BF$_3$ on defective single-layer MoS$_2$ (unsupported), with 1 in 16 S sites of the top S layer vacant, coverage 0.72 per nm², intact by r²SCAN+rVV10 → closest nonbonded contact between adsorbate B and surface S 3.05 Å, largest Δd(B-F) on adsorption 0.005 Å